Computed values

r²SCAN+U gives monoclinic RuCoSrO5 (space group C2/c, monoclinic) a largest atomic moment of 2.75 μB, a magnetisation of 0.11 T and a lead of parallel spins over the best other order of -209 meV per magnetic atom.